Computed values

H-terminated Si(001)-(2×1) stepped surface whose SB step edges are rebonded, reaction GeH2(g) + H* → GeH3* (insertion in a surface bond) at a surface Si atom that is rebonded to a step, slab model with a 4.73 nm² lateral cell by transition-state theory on HSE06-D3(BJ)//r2SCAN+rVV10 (remark: not checked against measurements) -> log10 of the rate constant in s⁻¹ from the adsorbed state at 400 °C 10.6, log10 of the rate constant in s⁻¹ from the adsorbed state at 600 °C 11.1, log10 of the rate constant in s⁻¹ from the adsorbed state at 800 °C 11.4, log10 of the rate constant in s⁻¹ from the adsorbed state at 1000 °C 11.6
polar o-Hf0.5Zr0.5O2 with 3.12% of the cations replaced by Ca and 1.56% of the O sites left vacant as compensation, epitaxial constraint: polar phase (111), biaxial strain -3%, orientation of lowest energy for this phase, 1 SQS, Zr16Hf15CaO63 by r2SCAN+rVV10 -> Bader charge of Ca (average) 1.57 e, Bader charge of Hf (average) 2.72 e, Bader charge of Zr (average) 2.68 e, Bader charge of O (average) -1.35 e
a free-standing (100) film of 5 cation layers cut from polar orthorhombic (Pca21) HfO2, polar axis c, bare by r2SCAN+rVV10 (remark: this method missed its lab check) -> relative change in interlayer spacing from the bulk value for cation layers 1 and 2 (layer 1 at the surface, mean of the two faces) 1.5 %, relative change in interlayer spacing from the bulk value for cation layers 2 and 3 (layer 1 at the surface, mean of the two faces) 1.1 %
trigonal Ni2Al3 [P-3m1], native Al interstitial (Al_{i}), non-split, open-site interstitial, lowest E_f of those found by PBEsol + dilute-defect thermodynamics with r2SCAN vibrations (remark: not checked against measurements) -> log10 of the equilibrium defect site fraction (per lattice site) at 400 °C, on-stoichiometry -4.2, log₁₀ of the thermal-equilibrium defect concentration per lattice site at 400 °C for an 0.2 at.% Al excess -3.5, log₁₀ of the thermal-equilibrium defect concentration per lattice site at 400 °C for an 0.2 at.% Ni excess -5.1
an O vacancy holding one H in amorphous In-Ga-Zn oxide (In:Ga:Zn = 2:1:3) by DFT-r2SCAN (remark: a learned potential made the glass; not checked against measurements; the RPA puts such levels lower in energy; leaves out sites that trap nothing; some of its traps are shallow in r2SCAN, and may ionise in a larger cell) -> standard deviation among sites of the thermodynamic charge transition level (+1/-1) 0.28 eV, site-to-site standard deviation of the +1/-1 thermodynamic transition level, allowing any energy-lowering hop in each charge state 0.32 eV
the reaction AlH3(N(CH3)3)* → AlH3* + N(CH3)3* on Al-terminated θ-CuAl2(001) by harmonic transition-state theory on RPBE//rev-vdW-DF2 -> base-10 logarithm of the forward reaction rate constant in s⁻¹ at 200 °C 6.7, base-10 logarithm of the forward reaction rate constant in s⁻¹ at 300 °C 7.9, base-10 logarithm of the forward reaction rate constant in s⁻¹ at 400 °C 8.8, log10 of the reverse reaction rate per site in s⁻¹ at unit coverages and 300 °C 10.7, log10 γ at 300 °C, γ = reaction probability per gas-surface collision -1.3
gas-phase dissociative electron attachment e⁻ + OsCp2 → OsCp⁻ + Cp by r2SCAN-D4//ωB97X-D3(BJ) (remark: not checked against measurements; a ground state's spin is unsure) -> thermochemical threshold at 0 K 5.64 eV
α-aluminium oxide [R-3c], complex of Al-site Ge and interstitial H (Ge_{Al}–H_{i}), charge +1, spin 1/2, about C1 symmetry, nucleus: O with 3 Al at 1.85 to 1.99 Å and 1 Ge at 1.93 Å, 1.93 Å from the atom with the most spin by DD-PBE0 on HSE06 geometries (remark: this charge is never the stable one; the sign means little, as η is near 1) -> ¹⁷O C_Q -2.70 MHz
O vacancy with added NH near the interface of amorphous HfO2 on amorphous In2O3, 1.3 Å from interface 1 on the amorphous In2O3 side by DFT-HSE06 (remark: one site in one model; a metastable level; the glass itself may hold the carrier; the passivant doesn't stay bonded at the defect; a nearby site is lower; a lower state of another sort isn't counted; includes a wider rearrangement of the stack; its depth differs with its charge; this method missed its lab check) -> (+3/+2) charge transition level above the VBM of amorphous In2O3 1.42 eV
Br/Ge(100)-(2×1) with Br-Ge-Ge-Br dimers, etch step (*Ge)2(*GeBr)GeBr + HBr(g) → (*Ge)2GeBr2 + *GeHBr (HBr breaking the Ge-Ge dimer bond), simulation box with 1.28 nm² in-plane area by r2SCAN+rVV10 -> ZPE correction to the activation energy from the adsorbed state -0.07 eV, ZPE correction to E_TS (referenced to the separated reactants) -0.06 eV, zero-point contribution to the adsorption energy of the reactant 0.01 eV, zero-point term in the energy of reaction, referenced to the separated reactants 0.06 eV
isolated system of one neutral beryllium atom and one neutral indium atom, lowest potential curve found, separated-atom asymptote set to zero by scalar-relativistic MP2 (remark: not checked against measurements) -> interaction energy ΔE_int at 0.4 Å 793.8 eV, interaction energy ΔE_int at 0.45 Å 583.4 eV, interaction energy ΔE_int at 0.5 Å 441.9 eV, interaction energy ΔE_int at 0.6 Å 267.1 eV, interaction energy ΔE_int at 0.7 Å 161.0 eV, interaction energy ΔE_int at 0.8 Å 98.33 eV
w-ZnO, (0001) film, -3% biaxial strain, homogeneous polarization switching via the h-BN-like structure by DFT-r2SCAN (remark: not checked against measurements) -> ferroelectric switching energy barrier 450.0 meV per formula unit
adlayer of iPr-dad on Si-terminated CoSi2(111), 1.49 nm² cell, iPr-dad: 1,4-diisopropyl-1,4-diazabutadiene by rev-vdW-DF2 (remark: not checked against measurements) -> average adsorption energy per adsorbate at a coverage of 0.7 nm⁻² (negative if bound) -2.55 eV, average adsorption energy per adsorbate at a coverage of 1.3 nm⁻² (negative if bound) -2.46 eV, average adsorption energy per adsorbate at a coverage of 2.0 nm⁻² (negative if bound) -1.96 eV
In-Ga-Zn oxide (amorphous, 5:1:6 metal atomic ratio), In atom (with a share of the trapped electrons; neighbours O at 2.09, 2.25 and 2.32 Å; H at 2.21 Å; nearest metal In at 2.88 Å; 1.92 Å from the defect) at an O vacancy holding one H (charge -1; as H on metal; the missing O was bonded to 3 In; nearest metals In at 1.9 Å, In at 2.2 Å, In at 2.4 Å, In at 2.5 Å and Ga at 3.6 Å) by DFT-r2SCAN (remark: a learned potential made the glass; it may ionize in a larger cell; metals trap two of the electrons, and in HSE06 such forms are almost never as stable as charge +1; includes a lasting rearrangement of the glass) -> increase in s-electron count within the atomic sphere relative to the same atom without the defect 0.16
anatase polymorph of TiO2 doped substitutionally with 1 Er (for Ti) and interstitially with 1 H per 8 formula units, lowest-energy arrangement identified, unstressed, Cm, a ≤ b in the ideal anatase setting by r2SCAN+rVV10 (remark: this method missed its lab check; functionals disagree on whether it's polar; the cell is polar, so this may be a frozen ferroelectric's response) -> frequency of the soft mode polarized along a 144 1/cm, soft-mode frequency along the b axis 47 1/cm, soft-mode frequency along the c axis 273 1/cm, soft-mode share of the a-axis lattice permittivity 0.11, soft-mode fraction of the ionic dielectric constant along b 0.40, relative weight of the soft mode in the phonon part of the permittivity (E ∥ c) 0.15
monoclinic hafnium zirconate [Pc], Hf-site Pt (Pt_{Hf}), spin magnetic moments of 1 and 0 μB in charge states -5 and -6, respectively by DFT-r2SCAN (remark: it has rearranged away from the named sites; one charge is never the lowest (negative U); an unsure charge correction) -> configuration-coordinate difference ΔQ between the q = -5 and q = -6 equilibrium geometries 3.53 amu^½ Å, maximum displacement of any atom between the q = -5 and q = -6 geometries 0.19 Å
a-GaZnO (Ga:Zn = 1:5), Zn atom (bonded to 5 O; 3.62 Å from the defect) at an O vacancy holding one H (charge -1; as H on metal; the missing O was bonded to 4 Zn; nearest metals Zn at 1.7 Å, Zn at 2.1 Å, Zn at 2.2 Å, Zn at 2.7 Å and Ga at 3.1 Å) by DFT-r2SCAN (remark: such values missed their lab check; a learned potential made the glass; it may ionize in a larger cell; metals trap two of the electrons, and in HSE06 such forms are almost never as stable as charge +1; the sign means little, as η is near 1) -> QCC C_Q for Zn-67 20.9 MHz, EFG asymmetry parameter η 0.91
vacant O site with chlorine introduced, located close to where amorphous Al2O3 meets the (001) face of bixbyite In2O3, located in bixbyite-type In2O3 at a distance of 0.0 Å from interface 1 by HISS (remark: one site in one model; includes a wider rearrangement of the stack; not checked against measurements) -> passivation reaction energy E_r w.r.t. molecular Cl2, with the Fermi level midway between the VBM and CBM of In2O3 in the bixbyite structure (negative values exothermic) -2.83 eV, passivation reaction energy (negative if exothermic) from HCl, releasing 1/2 H2 (Fermi level at mid-gap of bixbyite In2O3) -1.81 eV
conversion of CH3C(O)OOH and GeF(OH)2(SiH3) to CH3COOH and GeF(OH)2(OSiH3) in an aqueous medium, undissociated species, c = 1 mol/L, pure H2O as implicit solvent only by PBE0-D3(BJ)/SMD//B3LYP-D4 (remark: checked against only a few measurements) -> Gibbs free energy of reaction at 25 °C -413.2 kJ mol⁻¹
surface reaction SiH2CH2CHCH2(a) → CH2CHCH2(a) + SiH2(a) over Ni-terminated Ni2Si(100) (δ phase, axes b < a < c) by rev-vdW-DF2 -> C–Si distance in the transition state, breaking bond 3.33 Å, ν‡ (magnitude of the imaginary frequency, fixed slab) 100 1/cm, transition-state net Bader charge of the adsorbate -0.23 e, zero-point energy correction to the forward activation energy -0.05 eV
elementary step CH2CHC(O)CHCCHC* + * → CHCHC(O)CHCCHC* + H* on Ni(111) by RPBE//rev-vdW-DF2 (remark: not checked against measurements) -> surface reaction energy ΔE, each adsorbate in its own cell 0.16 eV
hexagonal pentatitanium trisilicide [P6_3/mcm], interstitial N (N_{i}) by r2SCAN + defect scattering theory (remark: not checked against measurements; only the initial slope, as a whole at.% may add far less; may not be converged with the cell's size) -> direction-averaged residual resistivity per atomic percent in the dilute limit 17.4 μΩ cm per at.%, dilute-limit defect resistivity per at.% for current along a 21.6 μΩ cm per at.%, specific residual resistivity along the c axis (dilute limit) 8.93 μΩ cm per at.%
W (110), bare, reaction Hf(NMe2)4 → C8H23HfN4* + H* (by C-H scission; Hf(NMe2)4 = tetrakis(dimethylamido)hafnium) at a full inhibitor layer of trimethoxy(phenyl)silane (bound by SiPh(OMe)3 → SiC9H13O3* + ½ H2; 1.3 per nm²), less one molecule per cell,, lateral cell area 1.48 nm², under 10 Pa of gas by transition-state theory on r2SCAN+rVV10 (remark: not checked against measurements; with estimated vibrations) -> log10 of the net rate per site in s⁻¹ at 150 °C, ignoring competing reactions 4.1, log10 of the net rate per site in s⁻¹ at 250 °C, ignoring competing reactions 4.1, log10 of the net rate per site in s⁻¹ at 350 °C, ignoring competing reactions 4.0
an isolated pair of neutral Ca and Zr atoms, lowest electronic state found, the interaction energy over the bare nuclei's repulsion by scalar-relativistic r2SCAN (remark: not checked against measurements) -> ratio of the interatomic potential to the unscreened nuclear Coulomb repulsion at 0.25 Å 0.186, ratio of the interatomic potential to the unscreened nuclear Coulomb repulsion at 0.3 Å 0.147, ratio of the interatomic potential to the unscreened nuclear Coulomb repulsion at 0.35 Å 0.119, ratio of the interatomic potential to the unscreened nuclear Coulomb repulsion at 0.4 Å 0.0943, ratio of the interatomic potential to the unscreened nuclear Coulomb repulsion at 0.45 Å 0.0755, ratio of the interatomic potential to the unscreened nuclear Coulomb repulsion at 0.5 Å 0.0617